Simulation summary

V4CoRh4 [I4/mmm] / r²SCAN / volume magnetization μ_0M: 0.12 T / spin polarization ratio at the Fermi level: 39 %
La2Ni3Al9 [C2/c] / r²SCAN / average volume per atom: 16.8 Å³/atom
monoclinic BaCO3 [P21/m] / r²SCAN / m_e* (⊥ ab): 0.91 m_e / effective electron mass in the b direction: 1.2 m_e / electron effective mass along the a axis: 5.4 m_e
Rb3CrNp3Se8 [R-3m] / r²SCAN+rVV10 / Fermi-level DOS projected onto Cr 3d orbitals (per eV per Cr atom): 0.011 / Fermi-level DOS projected onto Np 6d orbitals (per eV per Np atom): 0.073 / Fermi-level DOS projected onto Np 5f orbitals (per eV per Np atom): 0.61 / Fermi-level DOS projected onto Se 4p orbitals (per eV per Se atom): 0.067
Ag5Au4Zn4 [I4/m] / r²SCAN / average partial charge on silver by Bader partitioning: -0.05 e / average partial charge on gold by Bader partitioning: -0.43 e / average partial charge on zinc by Bader partitioning: 0.49 e
AgCuHgF6 [P42nm] / r²SCAN / formation enthalpy: -1.57 eV/atom
CsTlBr2 [R-3m] / r²SCAN+rVV10 shifted to the HSE06 gap / refractive index at 589 nm (E ⊥ c): 1.92 / c-axis refractive index at 589 nm: 1.90
C14H14CdO8 [P-1] / HSE / calculated energy gap: 3.88 eV
Sr2Pt8As [Amm2] / r²SCAN / maximum ρλ over the transport axes: 32.2 ×10⁻¹⁶ Ω m²
RbNaPtCl6 [P312] / r²SCAN+rVV10 / E_hull: 85 meV atom⁻¹ / cohesive energy E_c: 3.16 eV/atom / volumetric mass density: 3.20 g/cm^3 / E_form (SOC): -1.389 eV/atom
PaTiO4Cl [C2/m] / r²SCAN shifted to the HSE06 gap / zero-frequency electronic refractive index: 2.08 / electronic dielectric constant: 4.31 / n(589 nm): 2.15 / zero-frequency electronic birefringence Δn(0): 0.133 / double refraction for 589 nm light: 0.153 / Abbe number V_d: 21
ScHf [Pmmn] / r²SCAN / V_zz at the Sc nucleus: -2.87 ×10²¹ V/m² / electric field gradient asymmetry η at the scandium nucleus: 0.97 / abs(C_Q) for Sc: 15.2 MHz / highest ν_NQR(Sc): 2.93 MHz / V_zz at the Hf nucleus: -11.3 ×10²¹ V/m² / electric field gradient asymmetry η at the hafnium nucleus: 0.80